Compound & Space group & Case & Functional & Net moment [μB per atom] \\
\hline
CoBr2 & - & sheet & HSE06 & 1.00 \\
CoRu$_{3}$ & #187 & cell parameters taken from CoCu$_{3}$ & rSCAN & 0.36 \\